DFT results

At the r²SCAN+rVV10 shifted to the HSE06 gap level, monoclinic C16H12Cl2O3 (Cc) shows a refractive index at 589 nm (along b) of 1.61, a refractive index at 589 nm (at 24° from c) of 1.80 and a refractive index at 589 nm (at 17° from a) of 2.07.
According to r²SCAN+rVV10, tetragonal beryllium cadmium tin arsenide (BeCdSn2As4) (I-42m) has an elastic constant (C11) of 99.3 GPa, an elastic constant (C12) of 48.1 GPa, an elastic constant (C13) of 49.0 GPa, an elastic constant (C33) of 90.3 GPa, an elastic constant (C44) of 45.8 GPa and an elastic constant (C66) of 46.3 GPa.